First-principles data

1. Pt4SeS3 (space group P-4m2), holes: r2SCAN + SOC (remark: The undoped crystal's own electrons and holes change the coefficient by 10 μV/K or more up to 10¹⁸ per cm³ at 600 K and up to 10¹⁹ at 900 K, and the second set's often at heavier doping and lower temperature too. Those values hang on the gap, and on giving electrons and holes the same relaxation time. r2SCAN usually makes a gap too narrow. HSE06 gives these bands a gap of 1.44 eV) peak τ-scaled power factor σS²/τ at 300 K 20 ×10¹⁰ W/(m K² s), peak τ-scaled power factor σS²/τ at 600 K 58 ×10¹⁰ W/(m K² s), peak τ-scaled power factor σS²/τ at 900 K 92 ×10¹⁰ W/(m K² s)